First-principles data

At the MACE-MPA-0 (machine-learned potential) level, tetragonal Ti2Cd in No. 139 shows a lowest optical phonon frequency at Γ (imaginary shown as negative) of 106.2 1/cm.

According to DFT (PBEsol), cubic AgRh3 in No. 221 (remark: doubtful) has a net spin moment of 0.11 μB/atom.

According to DFT (r2SCAN), Ti2CSn MAX phase in P63/mmc (+1% uniaxial strain along [0001]) has a volume of 15.0 Å³/atom.

According to GW (G0W0@PBE), 6H-SiC has a calculated E_gap of 2.91 eV. In experiments on SiC (P63mc), the band gap is 3.0 eV (6H, 298 K).

At the DFT (PBEsol) level, cubic NiSi2 in No. 225 (20 GPa) (remark: doubtful) shows a λep of 0.254.

According to GFN1-xTB (tight binding), cubic BAs in No. 216 has a calculated E_gap of 1.25 eV. As measured, it has a band gap of 1.82 eV (zincblende).

According to DFT (PBEsol), trigonal BeZnSeTe in No. 156 ((0001) plane strained biaxially by +0.75%) has a lowest optical phonon frequency at Γ (imaginary shown as negative) of 59.49 1/cm, a directionally averaged lattice thermal conductivity κL at 300 K of 19.93 W/mK, a κ_lat ⊥ c at 300 K of 21.80 W/mK, a lattice thermal conductivity κL along c at 300 K of 16.19 W/mK and an average κL at 300 K (isotopically pure) of 21.91 W/mK.

At the PET-OMAD-S (machine-learned potential) level, hexagonal TiNbN2 in No. 187 shows a volume of 10.1 Å³/atom.

According to DFT (PBEsol), CaGeO3 in R-3c has a calculated Eg^dir of 2.898 eV.

According to DFT (PBEsol), rhombohedral ordered In0.25Sc0.25Al0.5N in No. 166 has a hole effective mass (harmonic mean over directions) of 0.693 m_e, a GH of 148.0 GPa, a Hill Young's modulus EH of 363.7 GPa, an elastic modulus C11 of 443.6 GPa and an elastic modulus C12 of 129.8 GPa.

According to PET-OMAD-S (machine-learned potential), ZrIrSi3 in I4mm (remark: without LO-TO splitting) has a highest Γ-point phonon frequency of 480 1/cm.

At the DFT-LDA level, rhombohedral ordered Ga0.5Al0.5Sb in No. 166 shows a volume of 22.8 Å³/atom.